crystal; case; functional; remark; core-level Zn 2p3/2 binding-energy shift (relative to the substrate's own line) [eV]; initial-state part of the Zn 2p3/2 shift (relative to the substrate's own line) [eV]; final-state (screening) part of the Zn 2p3/2 shift (relative to the substrate's own line) [eV]
pristine wurtzite ZnO(10-10); "surface Zn atom (bonded to 3 O, and to Cl of the adsorbate; 0.1 Å below the adsorbate-free surface's top heavy atom) beside the adsorbed product of the step Si2Cl6 → SiCl3* + SiCl3* (SiCl3 = trichlorosilyl), adsorption density 0.75 nm⁻²"; r²SCAN ΔSCF on r²SCAN+rVV10 geometries; "its lab check passed, but had no case like this; the product may have lower forms"; 0.28; 0.25; 0.03